Within ωB97M-V//ωB97X-D3(BJ), gaseous TaS2 (name: tantalum disulfide) is found to have a Ta 5d character of the orbital vacated on vertical ionization of 59 %, a Ta 6s character of the orbital vacated on vertical ionization of 37 % and an RMS radius of the orbital vacated by vertical ionization of 1.5 Å.

Within ωB97M-V//ωB97X-D3(BJ), gaseous Ta(NMe2)4 (name: tetrakis(dimethylamido)tantalum) is found to have a Ta 5d character of the orbital vacated on vertical ionization of 89 %, a C 2p character of the orbital vacated on vertical ionization of 6 % and an RMS radius of the orbital vacated by vertical ionization of 1.5 Å.